[r2SCAN] CdF2, thin film exposing the (111) face, thickness ~10 Å, H replacing the outermost F atoms: calculated lowest direct band-gap energy E_dir = 2.917 eV